Simulation summary

gas-phase dissociative ionization e⁻ + ScCl2(SMe) → ScCl2 + SMe⁺ (rearranged) + 2 e⁻
functional: PBE0-D3(BJ)//ωB97X-D3(BJ)
remark: not checked against measurements
thermochemical threshold energy at 0 K: 11.75 eV